crystal & symmetry & method & result \\
\hline
La$_{5}$In$_{2}$Se$_{2}$ & Cmce, #64 & r2SCAN+rVV10 & lanthanum 5d density of states at the Fermi energy per eV per lanthanum atom 1.17; lanthanum 4f density of states at the Fermi energy per eV per lanthanum atom 0.10; indium 5s density of states at the Fermi energy per eV per indium atom 0.012; indium 5p density of states at the Fermi energy per eV per indium atom 0.34; selenium 4p density of states at the Fermi energy per eV per selenium atom 0.054 \\
Zr3TiAu4 & P4mm & r²SCAN & zirconium 4d density of states at the Fermi energy per eV per zirconium atom 0.58; titanium 3d density of states at the Fermi energy per eV per titanium atom 0.96; gold 5d density of states at the Fermi energy per eV per gold atom 0.048 \\
Nb$_{5}$VMo$_{6}$ & Immm, #71 & r²SCAN & niobium 4d density of states at the Fermi energy per eV per niobium atom 0.37; vanadium 3d density of states at the Fermi energy per eV per vanadium atom 0.58; molybdenum 4d density of states at the Fermi energy per eV per molybdenum atom 0.51 \\
La$_{12}$Co$_{6}$Al & Im$\bar{3}$, #204 & r²SCAN & lanthanum 5d density of states at the Fermi energy per eV per lanthanum atom 0.62; lanthanum 4f density of states at the Fermi energy per eV per lanthanum atom 0.071; cobalt 3d density of states at the Fermi energy per eV per cobalt atom 0.71; aluminum 3p density of states at the Fermi energy per eV per aluminum atom 0.87 \\
SrLaPt$_{8}$B$_{2}$ & P6/mmm, #191 & r²SCAN & strontium 4d density of states at the Fermi energy per eV per strontium atom 0.14; lanthanum 5d density of states at the Fermi energy per eV per lanthanum atom 0.20; lanthanum 4f density of states at the Fermi energy per eV per lanthanum atom 0.027; platinum 5d density of states at the Fermi energy per eV per platinum atom 0.28; boron 2p density of states at the Fermi energy per eV per boron atom 0.16 \\
ZrMn$_{2}$ & R$\bar{3}$m, #166 & r²SCAN & zirconium 4d density of states at the Fermi energy per eV per zirconium atom 0.81; manganese 3d density of states at the Fermi energy per eV per manganese atom 0.55 \\
Ca2AuGa & P21/m & r²SCAN & calcium 3d density of states at the Fermi energy per eV per calcium atom 0.48; gold 5d density of states at the Fermi energy per eV per gold atom 0.094; gallium 4s density of states at the Fermi energy per eV per gallium atom 0.030; gallium 4p density of states at the Fermi energy per eV per gallium atom 1.22 \\
LaOsGe$_{3}$ & I4mm, #107 & r²SCAN & lanthanum 5d density of states at the Fermi energy per eV per lanthanum atom 0.26; lanthanum 4f density of states at the Fermi energy per eV per lanthanum atom 0.11; osmium 5d density of states at the Fermi energy per eV per osmium atom 0.65; germanium 4s density of states at the Fermi energy per eV per germanium atom 0.048; germanium 4p density of states at the Fermi energy per eV per germanium atom 0.21 \\
IrPtGa$_{4}$ & I4$_{1}$/amd, #141 & r²SCAN & iridium 5d density of states at the Fermi energy per eV per iridium atom 0.54; platinum 5d density of states at the Fermi energy per eV per platinum atom 0.27; gallium 4s density of states at the Fermi energy per eV per gallium atom 0.058; gallium 4p density of states at the Fermi energy per eV per gallium atom 0.35 \\
SnSb$_{2}$Te$_{3}$ & P$\bar{3}$m1, #164 & r2SCAN+rVV10 & tin 5s density of states at the Fermi energy per eV per tin atom 0.37; tin 5p density of states at the Fermi energy per eV per tin atom 0.11; antimony 5s density of states at the Fermi energy per eV per antimony atom 0.097; antimony 5p density of states at the Fermi energy per eV per antimony atom 0.24; tellurium 5s density of states at the Fermi energy per eV per tellurium atom 0.012; tellurium 5p density of states at the Fermi energy per eV per tellurium atom 0.57 \\
SrZn$_{2}$Sn$_{2}$ & I4/mmm, #139 & r²SCAN & strontium 4d density of states at the Fermi energy per eV per strontium atom 0.21; zinc 3d density of states at the Fermi energy per eV per zinc atom 0.006; tin 5s density of states at the Fermi energy per eV per tin atom 0.056; tin 5p density of states at the Fermi energy per eV per tin atom 0.30 \\
Mg$_{2}$ZrAg$_{3}$ & P4/mmm, #123 & r²SCAN & zirconium 4d density of states at the Fermi energy per eV per zirconium atom 1.15; silver 4d density of states at the Fermi energy per eV per silver atom 0.047 \\
YRhCuAu & Pmmm, #47 & r²SCAN & yttrium 4d density of states at the Fermi energy per eV per yttrium atom 0.093; rhodium 4d density of states at the Fermi energy per eV per rhodium atom 0.058; copper 3d density of states at the Fermi energy per eV per copper atom 0.033; gold 5d density of states at the Fermi energy per eV per gold atom 0.019 \\
Pd$_{4}$In$_{3}$Ga$_{4}$ & Immm, #71 & r²SCAN & palladium 4d density of states at the Fermi energy per eV per palladium atom 0.19; indium 5s density of states at the Fermi energy per eV per indium atom 0.13; indium 5p density of states at the Fermi energy per eV per indium atom 0.23; gallium 4s density of states at the Fermi energy per eV per gallium atom 0.095; gallium 4p density of states at the Fermi energy per eV per gallium atom 0.35 \\
NbCo8 & I4/mmm & r²SCAN & niobium 4d density of states at the Fermi energy per eV per niobium atom 0.77; cobalt 3d density of states at the Fermi energy per eV per cobalt atom 0.76 \\
D019 Co$_{3}$Pt & P6$_{3}$/mmc, #194 & r²SCAN & cobalt 3d density of states at the Fermi energy per eV per cobalt atom 0.47; platinum 5d density of states at the Fermi energy per eV per platinum atom 0.16 \\
TiPt$_{5}$Si & P4/mmm, #123 & r²SCAN & titanium 3d density of states at the Fermi energy per eV per titanium atom 0.75; platinum 5d density of states at the Fermi energy per eV per platinum atom 0.070; silicon 3p density of states at the Fermi energy per eV per silicon atom 0.093 \\
Ca$_{8}$Ir$_{2}$Sn & C2, #5 & r²SCAN & calcium 3d density of states at the Fermi energy per eV per calcium atom 0.34; iridium 5d density of states at the Fermi energy per eV per iridium atom 0.18; tin 5s density of states at the Fermi energy per eV per tin atom 0.017; tin 5p density of states at the Fermi energy per eV per tin atom 0.66 \\
Sc2Ir12Si7 & P-6 & r²SCAN & scandium 3d density of states at the Fermi energy per eV per scandium atom 0.19; iridium 5d density of states at the Fermi energy per eV per iridium atom 0.30; silicon 3p density of states at the Fermi energy per eV per silicon atom 0.13 \\
MnSbTe & P2$_{1}$/c, #14 & r2SCAN+rVV10 & manganese 3d density of states at the Fermi energy per eV per manganese atom 0.15; antimony 5s density of states at the Fermi energy per eV per antimony atom 0.015; antimony 5p density of states at the Fermi energy per eV per antimony atom 0.36; tellurium 5s density of states at the Fermi energy per eV per tellurium atom 0.012; tellurium 5p density of states at the Fermi energy per eV per tellurium atom 0.17 \\
MgPd$_{5}$Ag$_{4}$ & P4/mmm, #123 & r²SCAN & palladium 4d density of states at the Fermi energy per eV per palladium atom 0.16; silver 4d density of states at the Fermi energy per eV per silver atom 0.052 \\
CuBi$_{2}$ & C2/m, #12 & r2SCAN+rVV10 & copper 3d density of states at the Fermi energy per eV per copper atom 0.10; bismuth 6s density of states at the Fermi energy per eV per bismuth atom 0.027; bismuth 6p density of states at the Fermi energy per eV per bismuth atom 0.47 \\
CrTi$_{3}$Te$_{6}$ & R$\bar{3}$, #148 & r²SCAN & chromium 3d density of states at the Fermi energy per eV per chromium atom 0.65; titanium 3d density of states at the Fermi energy per eV per titanium atom 1.24; tellurium 5s density of states at the Fermi energy per eV per tellurium atom 0.028; tellurium 5p density of states at the Fermi energy per eV per tellurium atom 0.16 \\
ScGaGe & Cmcm, #63 & r²SCAN & scandium 3d density of states at the Fermi energy per eV per scandium atom 0.81; gallium 4s density of states at the Fermi energy per eV per gallium atom 0.045; gallium 4p density of states at the Fermi energy per eV per gallium atom 0.38; germanium 4s density of states at the Fermi energy per eV per germanium atom 0.031; germanium 4p density of states at the Fermi energy per eV per germanium atom 0.21 \\